DFT results

AM05 predicts that Co₂NiSi₆ (I4/mmm, #139) (+2% [110] uniaxial strain, lateral dimensions fixed) has a density of states within about 0.2 eV of the Fermi energy of 0.260 states/eV per atom.
PBE+U predicts that Cs₂Ni₃HfF₁₂ (R3̄m, #166) has a maximum local spin moment of 1.840 μB.
PBEsol gives cubic perovskite NdAlO3 (Pm-3m) (remark: not the ground state) a net magnetization of 0.60 Bohr magnetons per atom.
PBEsol predicts that TiTaC₂ (P4/mmm, #123) has a mean atomic volume of 10.5 A^3/atom.